Computed values

formula & symmetry & system & theory & remark & result \\
\hline
a-InGaZnO (In:Ga:Zn = 4:2:3) & - & O atom (bonded to 1 In, 1 Ga and 1 Zn; 3.57 Å from the defect) at interstitial H (charge +1; as a hydroxyl; nearest metals Ga at 2.4 Å, In at 2.7 Å, Ga at 2.8 Å, In at 2.8 Å and In at 2.8 Å) & LAK on r²SCAN geometries & such values missed their lab check; a learned potential made the glass & oxygen-17 quadrupolar coupling C_Q 5.25 MHz \\
COS adsorbed on bare Ir(111) & - & coverage 0.98 per nm², reacted: split into CO (on Ir) and S (on Ir), 1 S-C bond opened & vdW-DF2 & the same calculation in r2SCAN+rVV10 missed its lab check; other products may be lower & adsorption energy of the reacted state relative to the gas-phase molecule (negative if exothermic) -2.94 eV \\
a-InGaZnO (In:Ga:Zn = 2:1:1) & - & O atom (bonded to 3 In and 1 Zn; 3.55 Å from the defect) at interstitial H (charge -1; as H on metal; nearest metals In at 1.8 Å, Ga at 2.6 Å, Zn at 2.7 Å, Zn at 2.7 Å and In at 2.7 Å) & DFT (r2SCAN) & not checked against measurements; a learned potential made the glass; usually not the lowest form at this charge; includes a lasting rearrangement of the glass; without the cell's charged background, about 0.2 eV higher per unit of positive charge; with the core hole its sign may differ & O 1s BE shift (initial state only) vs. mean O BE of the defect-free film -0.02 eV; initial-state oxygen 1s core-electron binding energy minus that of the same atom without the defect -0.12 eV \\
Ge(001)-2x1:Cl & - & reaction GeH4(g) + Cl* → H* + GeH3Cl(g) (exchange with a surface group; the two bonds swap partners) at a surface Sn atom next to Ge, lateral cell area of 2.56 nm² & transition-state theory on r²SCAN+rVV10 & not checked against measurements & lg(r/s⁻¹) per free surface site, gas → TS, 1 Torr, 300 °C -7.7; lg(r/s⁻¹) per free surface site, gas → TS, 1 Torr, 400 °C -6.1; lg(r/s⁻¹) per free surface site, gas → TS, 1 Torr, 500 °C -5.0 \\
second transition state in the aqueous oxidation of the Ge-Si bond of Ge(SiH3)2(OH)-SiH3 (a cluster model of SiGe) by peracetic acid & - & 3 further explicit waters, etchant at 1 mol/L, multistep oxidation; at this point: Ge-O forms, Ge-Si breaks and O-O breaks & B3LYP-D4/C-PCM & - & Ge–Si distance to the leaving group 2.487 angstrom; modulus of the imaginary frequency ωi 418 cm⁻¹; length of the partially formed Ge-O bond 2.696 angstrom; attack angle relative to the bond to the leaving group 40 ° \\
NH₃* → NH₂* + H* on Mo(110) precovered with 10.7 O/nm² & - & lateral cell area: 1.12 nm² & RPBE//rev-vdW-DF2 & the layer has a lower arrangement that the search missed; the barrier may be too high, as the path starts above the reactants' lowest state & activation barrier relative to the adsorbed reactant 1.39 eV; ΔΔE_TS (covered − clean, each vs. gas phase) 0.30 eV \\
an isolated pair of neutral Be and Tl atoms & - & lowest electronic state found, relative to the separate atoms & scalar-relativistic MP2 & not checked against measurements; lacks spin-orbit coupling, which matters here & V(r = 0.7 Å) 199.4 eV; V(r = 0.8 Å) 122.8 eV; V(r = 0.9 Å) 77.29 eV; V(r = 1 Å) 49.91 eV; V(r = 1.1 Å) 32.95 eV; V(r = 1.2 Å) 22.07 eV \\
the gas-phase reaction Cu(acac)(C2H4) → Cu(acac) + C2H4 & - & acac: acetylacetonato & CCSD(T)//PBE0-D3(BJ) & - & enthalpy of bond dissociation at 298 K 162.6 kJ mol⁻¹ \\
bare Cu(111) following sulfur adsorption, 18.2 × 10¹⁴ cm⁻² S added & - & A = 0.66 nm² per surface cell & r²SCAN+rVV10 & a rebuilt layer, which a real surface needn't reach; from a provisional projection & avg. ICOHP (Cu–Cu back bonds, intact), before modification, surface Cu binding 1 added S -0.83 eV; ICOHP_avg,after of retained Cu–Cu back bonds for surface Cu coordinated by 1 added S -0.79 eV \\
dissociation of adsorbed RuCl into adsorbed Ru and Cl on Ru(0001) with 11.8 preadsorbed O atoms per nm² & - & lateral cell area: 1.02 nm² & optB88-vdW//rev-vdW-DF2 & this method puts whole depositions too far uphill & ΔE of reaction with adsorbates at infinite separation 0.61 eV \\
a-WO₃ surface (4.1 OH nm⁻²) representing the native oxide of tungsten & - & full inhibitor layer of aniline (bound by aniline + OH* → C6H6N* + H2O), A = 1.46 nm², θ = 2.7 molecules nm⁻² & optB88-vdW//r²SCAN+rVV10 & r2SCAN+rVV10 missed its lab check on layers' densities and losses; one patch of a glass that a learned potential made; this layer may not form & mean ΔE_rxn per molecule -0.15 eV; reaction energy for refilling the vacancy left by the most weakly bound molecule 0.02 eV \\
amorphous HfO2 with 6.7 OH per nm² & - & reaction O-H* + HfCp2Me2 → O-Hf(C5H5)Me2* + CpH (HfCp2Me2 = bis(cyclopentadienyl)dimethylhafnium) at a full inhibitor layer of butanethiol (bound by BuSH + OH* → C4H9S* + H2O; 3.3 per nm²), less one molecule per cell,, 1.19 nm² cell, gas at 10 Pa & transition-state theory on HSE06-D3(BJ)//r²SCAN+rVV10 & not checked against measurements; one patch of a glass that a learned potential made; with estimated vibrations & log10 of the net rate per site in s⁻¹ at 150 °C, ignoring competing reactions -7.0; log10 of the net rate per site in s⁻¹ at 250 °C, ignoring competing reactions -6.2; log10 of the net rate per site in s⁻¹ at 350 °C, ignoring competing reactions -5.6 \\
unimolecular decomposition of ZnFI(g) to ZnF(g) and I(g) & - & - & PBE0-D3(BJ)//ωB97X-D3(BJ) & not checked against measurements & bond dissociation energy (BDE) at 0 K 3.23 eV \\
alpha-Al2O3 & R-3c & interstitial Au, net spin 0 μB at charge +3 and 1 μB at charge +2, in a metastable form at charge +2 & HISS & the same atoms are lower as another defect; such values missed their lab check & vertical emission energy for radiative capture of an electron by the defect in charge state +3 3.95 eV; vertical optical ionization energy, electron to the conduction band, initial charge state +2 8.09 eV; vertical emission energy for recombination of a valence band hole with the defect in charge state +2 1.36 eV; vertical excitation energy from the VBM to the defect level, initial charge state +3 5.49 eV \\
single H2O inserted into amorphous In-Ga-Zn oxide (5:1:3 cation ratio) as an intact molecule or an OH pair & - & at a site beside a void where it rests at charge 0 as two hydroxyls, with O bonded to Zn at 2.03 Å, In at 2.22 Å, In at 2.31 Å, and O bonded to In at 2.13 Å, In at 2.16 Å, In at 2.43 Å & HSE06 (relaxed in HSE06) & a learned potential made the glass; not checked against measurements, and a related check on crystals missed; one site in one model & total energy of the two-hydroxyl configuration minus that of the molecular configuration -1.46 eV \\
gaseous Ta(NH2)2 & - & name: diamidotantalum & CCSD(T)//ωB97X-D3(BJ) & not checked against measurements; a ground state's spin is unsure & adiabatic IE 6.52 eV \\
GaSb & - & P_{Ga}, growth conditions chosen to minimise the dopant's formation energy, chemical potentials of -0.61 eV (P) and -0.42 eV (Ga) referenced to the elements & r²SCAN+rVV10 with HSE06 band edges & an unsure finite-size correction; not checked against measurements & formation energy in the +2 charge state with the Fermi level at the valence band maximum 1.73 eV; formation energy in the +1 charge state with the Fermi level at the valence band maximum 1.89 eV; formation energy in the 0 charge state with the Fermi level at the valence band maximum 2.40 eV; formation energy in the -1 charge state with the Fermi level at the valence band maximum 3.50 eV; formation energy in the -2 charge state with the Fermi level at the valence band maximum 4.51 eV; formation energy (EF = Eg/2) 2.33 eV \\
bare cubic TaN(100), distorted & - & O atom (bonded to C; one of 2 alike) of intact adsorbed Mo(CO)6, coverage 0.65 per nm² & r²SCAN on r²SCAN+rVV10 geometries & the thin slab distorts; the surface is metastable, as it has a lower form; a charge-transfer final state, so the main line may lie higher & Bader charge of O with the core hole (hole charge included) -0.73 e; number of electrons gained by the adsorbate on core-hole formation from Bader analysis, which overestimates the charge transfer 0.87 \\
thermal ALD of IrAl on Al/Ir-terminated IrAl(110) from Ir(acac)(CO)2, then Al(CH3)3 & - & doses: 10 Pa for 2 s then 100 Pa for 10 s, with 5 s purges, acac: acetylacetonate & a mean-field microkinetic model on rev-vdW-DF2 (worse than guessing on published processes) & this model missed its lab check; growth from the precursor alone may be false; the model has no sink for the precursor's carbon, so any that stays limits growth; no growth of IrAl, with solid C favoured; that may be false, as this functional puts deposition too far uphill & net growth per cycle (GPC) of Al at 200 °C 0.00 atoms/nm²; net growth per cycle (GPC) of Ir at 200 °C 0.00 atoms/nm² \\
amorphous In-Ga-Zn oxide (In:Ga:Zn = 1:2:1) & - & O atom (bonded to 2 In and 2 Ga at 2.04 to 2.19 Å), defect-free, quenched sample 2 & LAK on r²SCAN geometries & such values missed their lab check; a learned potential made the glass & oxygen-17 quadrupolar coupling C_Q -2.20 MHz \\
amorphous Si₃N₄ surface with 4.3 NH₂ nm⁻² and 4.3 NH nm⁻² & - & methanesulfonic acid adsorbed, 1.16 nm² periodic slab, gas held at 10 Pa & transition-state theory on rev-vdW-DF2//r²SCAN+rVV10 & not checked against measurements; one patch of a glass that a learned potential made; the slab has a lower form & log10(θ) at adsorption-desorption equilibrium for the intact molecule, 250 °C, reactions ignored -4.0 \\
Rh & Fm3̄m, cubic & Y_{Rh} & RPBE + defect scattering theory & - & residual resistivity increase per at.% of defects, dilute limit 3.11 μΩ cm per at.% \\
Hf₀.₅Zr₀.₅O₂ in the monoclinic P21/c phase with cation-site fractions of 6.25% Al and 3.12% Ge and a compensating O-site vacancy fraction of 1.56% & - & no applied stress, one SQS realization with cell contents Zr₁₅Hf₁₄Al₂GeO₆₃ & DFT-PBEsol & - & mean strain-clamped static permittivity, electronic plus ionic 19.2; minimum principal static dielectric constant (clamped, constant strain) 16.7; intermediate principal value of the clamped static dielectric tensor 19.5; largest principal static relative permittivity ε^S 21.3 \\
HfO₂, tetragonal, S.G. P42/nmc, cation sites 3.12% Ba and 6.25% Nb & - & no applied stress, one SQS realization with cell contents Hf₂₉Nb₂BaO₆₄ & DFT (r2SCAN) & not checked against measurements; the tetragonal cell is distorted, and is tetragonal only on average & ⟨ε∞⟩ 4.83 \\